{"formula": "α-cristobalite SiO2(101) slab with 4.9 Si-H terminations per nm² of surface", "case": "butanethiol adsorbed, surface cell area 1.63 nm²", "xc": "HSE06-D3(BJ)//r²SCAN+rVV10", "remark": "not checked against measurements", "molecular ΔE_ads (negative for binding) [eV]": -0.50}